First-principles data

1. beta-silicon nitride, Ti-P pair (Ti_Si–P_Si), charge 0, spin 1/2, about C1 symmetry, nucleus: P with 4 N at 1.58 to 1.67 Å, part of the defect, 3.01 Å from the atom with the most spin: HSE06 (remark: the isotropic part lacks core polarization) ³¹P A-tensor principal component of least magnitude 104 MHz, ³¹P hyperfine parameter Ayy (principal value of intermediate magnitude) 105 MHz, strongest principal phosphorus-31 hyperfine coupling 120 MHz
2. Ti(CH3)Cl3 adsorbed on Si-terminated C54-TiSi2(111) precovered with 5.9 I per nm², 1.36 nm² cell: r2SCAN+rVV10//rev-vdW-DF2 (remark: the same calculation in rev-vdW-DF2 missed its lab check on clean surfaces; an adsorbed state may be short-lived; the layer has a lower arrangement that the search missed; it binds differently on the clean surface) adsorption energy penalty vs. the clean surface (positive = weaker binding) 0.63 eV
3. H/Si(100)-(2×1) (1 ML, one H per dimer atom), V atom (in C6H14O3V; bonded to 3 O, and to Si of the surface) of the adsorbed product of the step Si-H* + VO(OiPr)3 → Si-VO(OiPr)2* + iPrOH, adsorbed at an areal density of 0.85/nm²: r2SCAN on r2SCAN+rVV10 geometries (remark: the product may have lower forms) ground-state Bader charge of V 1.87 e
4. tantalum adatom on molybdenum (211): r2SCAN+rVV10 (remark: the slab's magnetism may be an artefact) shortest distance to an Mo atom at the most stable adsorption site 2.49 angstrom, height above the topmost atom of the clean surface at the most stable adsorption site 1.16 angstrom, Bader charge at the lowest-energy site 0.21 e, size of the adatom's Hirshfeld spin moment at its lowest-energy binding site 0.00 μ_B
5. Al2Sc (space group Fd-3m), free-standing 0.8 nm diameter [110] nanowire, 15 atoms per repeat, as Al10Sc5: PBEsol on rescaled r2SCAN geometries (remark: not checked against measurements) energy per atom relative to the bulk crystal at 0 K 0.947 eV atom⁻¹, (E − E_bulk)/A at 0 K (A the nominal surface area) 1.70 J m-2
6. zincblende GeSi, Er atom occupying a Ge lattice site, chemically ordered cell, 1E20 defects/cc, each of charge +1, Er relaxes away from the substitutional site, carrier scattering of phonons omitted, single-mode RTA, 300 K: r2SCAN + T-matrix and Boltzmann transport (remark: this method missed its lab check on dopants that give free carriers; the real, disordered material conducts heat much less well; sensitive to a small gap between the defect's levels) vibrational frequency below which modes carry 50% of the phonon heat flux 1.2 THz, phonon mean free path at 50% cumulative thermal conductivity 260 nm
7. amorphous gallium zinc oxide with an atomic Ga:Zn ratio of 5:1, O atom (bonded to 3 Ga at 1.86 to 1.96 Å), sample 7, generated by quenching, no defect introduced: r²SCAN (remark: such values missed their lab check; a learned potential made the glass) ¹⁷O C_Q 6.95 MHz, EFG asymmetry parameter η 0.17
8. hexagonal gallium(III) nitride, Mg-Be pair (Mg_Ga–Be_Ga), charge -1, spin 1/2, about C1 symmetry, nucleus: N with 1 Be at 1.83 Å and 3 Ga at 1.94 to 1.96 Å, 2.79 Å from the atom with the most spin: DD-PBE0 on HSE06 geometries ¹⁴N isotropic hyperfine coupling constant 13.0 MHz, dipolar hyperfine coupling T of ¹⁴N (A∥ = A_iso + 2T) 5.98 MHz, integrated spin magnetization in the atom's Voronoi volume 0.114 electrons
9. 4H-silicon carbide, O-Si pair (O_i–Si_C), 4H polytype, charge -1, spin 1/2, on the hexagonal site of C, about Cs symmetry, nucleus: O with 4 Si at 1.82 to 1.90 Å, part of the defect, 1.82 Å from the atom with the most spin: DD-PBE0 on HSE06 geometries (remark: this charge is never the stable one) isotropic hyperfine parameter a for ¹⁷O -79.3 MHz, electron–nuclear dipolar coupling constant T for ¹⁷O (A∥ = A_iso + 2T) -24.0 MHz, quadrupolar coupling constant χ of oxygen-17 -4.97 MHz, integrated spin magnetization in the atom's Voronoi volume 0.136 electrons
10. single Al adatom at an Mg-substituted A-type step of Al(111), with every second edge atom replaced by Mg: RPBE (remark: the same calculation in r2SCAN+rVV10 missed its lab check on barriers; the adatom is metastable, as it's lower once it enters or rearranges the surface; the added element's arrangement is assumed) terrace migration energy for hopping, upper terrace 0.091 eV, Ea for hopping along the step foot 0.283 eV, step-descent barrier by hopping, from the upper step edge 0.662 eV, EES (hopping), descent saddle relative to terrace saddle 0.537 eV, descent saddle-point energy for the exchange mechanism, relative to the upper-edge adsorption site 0.113 eV, Schwoebel barrier for exchange at the step edge (descent saddle less terrace saddle) -0.012 eV
11. Ag (elemental silver) (space group Fm-3m), vacancy-mediated Si diffusion, substituting for Ag, as a complex with a vacant Ag site: r²SCAN (remark: not checked against measurements) migration barrier in all three dimensions 0.42 eV, highest transition-state energy among the impurity hops, referenced to the ground-state impurity–vacancy complex 0.42 eV, binding energy of the solute–vacancy pair (positive values mean binding) 0.10 eV
12. gaseous SbH(iPr)2⁻, doublet, anion of: hydridodiisopropylantimony: ωB97X-D3(BJ) (remark: the ion is at best metastable) zero-point energy 5.183 eV